Calculated properties

## RuSb on β-Ga2O3(001)
r²SCAN with HSE06 band edges results
remark: this method failed its lab check
Schottky barrier to the conduction band: 0.89 eV
Schottky barrier to the valence band: 3.29 eV

## Be(0001) contact on BaAu2O4(110)
r²SCAN+rVV10 with HSE06 band edges results
remark: this method failed a lab check: a barrier's change between two metals on one substrate
Schottky barrier to the conduction band: 1.42 eV
Schottky barrier to the valence band: 1.59 eV

## substitutional Te at the SiO2/Si(001) interface, Si site, abrupt interface model, 1.69×10¹⁴ cm⁻²
r²SCAN results
remark: another sort of site lies lower; energies inside the oxide are probably several eV too high; a lone dopant may differ; an idealized interface; this method failed its lab check
energy for Si-site substitution in the SiO2 interior with respect to the main interfacial site: 5.24 eV
energy for O-site substitution in the SiO2 interior with respect to the main interfacial site: -0.73 eV

## a-Nb0.8La0.2O2.3/GaN
r²SCAN with hybrid band edges results
remark: a learned potential made the glass; this method failed a lab check: barrier for electrons
electron injection barrier: 1.06 eV

## ScRh3 contact to AlGaN2(0001)
r²SCAN with HSE06 band edges results
remark: this method failed its lab check
Schottky barrier to the conduction band: 2.55 eV
Schottky barrier to the valence band: 1.64 eV

## InGaN2(010) [wurtzite (10-10)] covered by BiTaO4(010)
r²SCAN+rVV10 with HSE06 band edges results
valence band offset of the film with respect to the substrate: -1.27 eV
conduction band offset of the film with respect to the substrate: 1.35 eV

## a-Ca0.6Al0.4O1.2/GaN
dielectric-dependent PBE0 results
remark: a learned potential made the glass
calculated insulator bandgap Eg: 5.992 eV

## rhombohedral Ga2O3(0001) on top of Ti(0001), which rearranged
r²SCAN+rVV10 results
remark: an idealized interface; this method failed its lab check
ion-relaxed inverse interfacial capacitance Ci⁻¹: -0.1 m²/F
interface contribution to EOT (relaxed ions): 0.0 Å

## Nb3Au contact to AlN(0001)
r²SCAN results
interface energy E_int: 2.12 J m⁻²

## SrF2(110) covered by LaScO3(001)
r²SCAN+rVV10 with HSE06 band edges results
valence band offset of the film with respect to the substrate: 3.00 eV
conduction band offset of the film with respect to the substrate: -0.24 eV

## PrMg(100) on top of Ag2ZnSnS4(001)
r²SCAN+rVV10 results
remark: this method failed a lab check: work of separation
work of separation: 3.17 J m⁻²

## crystalline Ta3WN4 on amorphous Al2O3 with 7 O/nm² between them
r²SCAN results
remark: a learned potential made the glass
work function of the metal surface exposed by separating the interface: 6.260 eV

## Al0.5625Ga0.4375N/In0.25Ga0.75N on GaN(10−10)
HSE06 + spin-orbit coupling results
conduction band offset of the second layer with respect to the first layer: -1.141 eV
calculated band gap Eg of the first layer: 4.117 eV
calculated band gap Eg of the second layer: 2.429 eV

## Al5C3N(0001) covered by ScAl3N4(010) [wurtzite (11-20)]
r²SCAN+rVV10 with HSE06 band edges results
valence band offset of the film with respect to the substrate: -1.11 eV
conduction band offset of the film with respect to the substrate: 1.62 eV

## AuGa contact to InGaAs2(001)
r²SCAN with HSE06 band edges results
remark: this method failed its lab check
Schottky barrier to the conduction band: 0.03 eV
Schottky barrier to the valence band: 0.49 eV

## NiSi2 contact to Si(111), with Sb segregated at the interface
r²SCAN results
interface energy E_int: 0.57 J m⁻²